Calculated properties

At the hybrid DFT (HSE06) level, the (100) face of tetragonal PtV₇ in I4/mmm, no. 139 (thickness t = 8.4 Å) shows an E_vac − EF of 4.82 eV.
According to hybrid DFT (HSE06), the (101̄1) face of rhombohedral Pd₃Ir₂ in R3̄m, no. 166 (thickness t = 4.7 Å) has a DOS within ~0.2 eV of EF of 0.802 states/eV per atom.
At the r2SCAN+SOC level, the (010) surface of Ca3Ga4Al2 in C2/m (8.8 Å film) shows a DOS within ~0.2 eV of EF of 0.553 states/eV per atom.
At the DFT (r2SCAN) level, Cs2AgCuBr6 in I4/mmm (remark: doubtful: the gap is so narrow that the bands may be crossed or inverted) shows a calculated band gap of 0.09 eV.
At the DFT (r2SCAN) level, V_Ta⁰ in cubic NiTa₃ in Pm3̄n, no. 223 (32-atom supercell) shows a DOS within ~0.4 eV of EF of 0.816 states/eV per atom.
According to PET-OMat-S (machine-learned potential), orthorhombic BiSrLi in Pnma, no. 62 has a mean atomic volume of 29.5 A^3/atom.
At the DFT (PBEsol) level, the (101̄0) face of hexagonal SnAuEr in P6₃mc, no. 186 (thickness t = 4.0 Å) shows a calculated band gap of 0.00 eV.
According to vdW-DF3-opt1, V_Pt⁰ (site 3 of 4) in tetragonal Pt₉Zr₂Y in P4/mmm, no. 123 (24-atom supercell) has a DOS within ~0.4 eV of EF of 0.372 states/eV per atom.
At the r2SCAN+rVV10 level, the (0001) surface of Ag3Sn in P63/mmc (9.5 Å film) shows a DOS within ~0.2 eV of EF of 0.250 states/eV per atom.
At the r2SCAN+rVV10 level, Mg substituting for Hf in HfSe3 in P21/m (6.25% Mg) shows an a-axis length of 5.408 angstrom, a unit cell dimension b of 3.717 angstrom, a length of lattice vector c of 9.515 angstrom and a volume change per atom of 0.345 %.
According to DFT (r2SCAN), the (101̄0) face of hexagonal Rh₃HfGe₂ in P6₃/mmc, no. 194 (thickness t = 7.3 Å) has a mean distance to the closest neighbouring atom of 2.495 angstrom, a vertical distance between the film's topmost and bottommost nuclei of 6.021 angstrom and a minimum nearest-neighbour distance of 2.373 angstrom.
At the r2SCAN+D3(BJ) level, an ultrathin sheet of monoclinic V₂NiSe₆ in C2/m, no. 12 (2 layers thick) shows a mean distance to the closest neighbouring atom of 2.388 angstrom, a distance between the outermost atomic planes of 9.755 angstrom and an average spacing between neighboring layers of 6.117 angstrom.